DFT results

formula, system, method, remark, result
"gaseous LiC10H28NOSi2, the monomer of Li2(hmds)2(C4H10O)2 (C4H10O has SMILES CCOCC)", "from the crystal with space group P-4n2, 2 formula units per primitive cell", rev-vdW-DF2, -, net dipole moment 7.29 D
gaseous CoI(CO)3, name: tricarbonyliodocobalt, ωB97M-V without VV10//ωB97X-D3(BJ), a ground state's spin is unsure, magnitude of the dipole moment 4.43 D
gaseous CoH(NHSi(NH2)3)Cp(CO), -, ωB97X-D3(BJ), -, permanent electric dipole moment (μ) 2.09 D
isolated neutral Ti–Xe diatomic system, "lowest state found, positive when the dipole vector (− to +) points toward Xe", scalar-relativistic r2SCAN, -, net electric dipole at a pair distance of 1.2 Å 0.39 D; net electric dipole at a pair distance of 1.3 Å -0.26 D; net electric dipole at a pair distance of 1.4 Å -1.03 D; net electric dipole at a pair distance of 1.5 Å -1.03 D; net electric dipole at a pair distance of 1.6 Å -0.75 D; net electric dipole at a pair distance of 1.8 Å -0.07 D
isolated neutral Cl–Ta diatomic system, "lowest state found, positive when the dipole vector (− to +) points toward Ta", scalar-relativistic r2SCAN, -, net electric dipole at a pair distance of 0.3 Å -2.09 D; net electric dipole at a pair distance of 0.35 Å -1.04 D; net electric dipole at a pair distance of 0.4 Å -4.22 D; net electric dipole at a pair distance of 0.45 Å -3.72 D; net electric dipole at a pair distance of 0.5 Å -3.54 D; net electric dipole at a pair distance of 0.6 Å -3.21 D
isolated neutral O–Y diatomic system, "lowest state found, positive when the dipole vector (− to +) points toward Y", scalar-relativistic r2SCAN, -, net electric dipole at a pair distance of 0.15 Å 0.83 D; net electric dipole at a pair distance of 0.2 Å 0.75 D; net electric dipole at a pair distance of 0.25 Å -0.06 D; net electric dipole at a pair distance of 0.3 Å 0.09 D; net electric dipole at a pair distance of 0.35 Å 0.08 D; net electric dipole at a pair distance of 0.4 Å 0.43 D
isolated neutral Zr–Bi diatomic system, "lowest state found, positive when the dipole vector (− to +) points toward Bi", scalar-relativistic r2SCAN, -, net electric dipole at a pair distance of 0.8 Å -4.18 D; net electric dipole at a pair distance of 0.9 Å -4.17 D; net electric dipole at a pair distance of 1 Å -4.43 D; net electric dipole at a pair distance of 1.1 Å -4.63 D; net electric dipole at a pair distance of 1.2 Å -3.81 D; net electric dipole at a pair distance of 1.3 Å -1.35 D
isolated neutral Be–O diatomic system, "lowest state found, positive when the dipole vector (− to +) points toward O", scalar-relativistic r2SCAN, -, net electric dipole at a pair distance of 0.25 Å 5.24 D; net electric dipole at a pair distance of 0.3 Å 5.00 D; net electric dipole at a pair distance of 0.35 Å 4.84 D; net electric dipole at a pair distance of 0.4 Å 4.78 D; net electric dipole at a pair distance of 0.45 Å 4.79 D; net electric dipole at a pair distance of 0.5 Å 4.91 D
gaseous Ga(guan)3, "guan: N,N'-diisopropyl-2-dimethylamidoguanidinato", PBE0-D3(BJ), -, magnitude of the dipole moment 0.37 D; orbital energy of the HOMO -5.37 eV; calculated HOMO-LUMO energy gap 5.13 eV; ZPE 2290.2 kJ mol⁻¹; standard entropy S° at 298 K 1079 J/(mol K); harmonic frequency of the strongest IR band 1583 cm^-1
"gaseous GaC7H18NO, the monomer of Ga2(dmap)2(Me)4", "from the crystal with space group P21/c, 4 formula units per primitive cell, hypothetical packing copied from the In analogue, an ordered model of a disordered crystal", rev-vdW-DF2, -, net dipole moment 4.59 D
isolated neutral Mg–I diatomic system, "lowest state found, positive when the dipole vector (− to +) points toward I", scalar-relativistic r2SCAN, -, net electric dipole at a pair distance of 0.5 Å -0.57 D; net electric dipole at a pair distance of 0.6 Å 3.43 D; net electric dipole at a pair distance of 0.7 Å 3.11 D; net electric dipole at a pair distance of 0.8 Å 3.38 D; net electric dipole at a pair distance of 0.9 Å 2.94 D; net electric dipole at a pair distance of 1 Å 2.55 D
isolated neutral Ti–Mo diatomic system, "lowest state found, positive when the dipole vector (− to +) points toward Mo", scalar-relativistic r2SCAN, -, net electric dipole at a pair distance of 1.2 Å 0.19 D; net electric dipole at a pair distance of 1.3 Å -0.31 D; net electric dipole at a pair distance of 1.4 Å -0.74 D; net electric dipole at a pair distance of 1.5 Å -1.08 D; net electric dipole at a pair distance of 1.6 Å -1.24 D; net electric dipole at a pair distance of 1.8 Å -0.45 D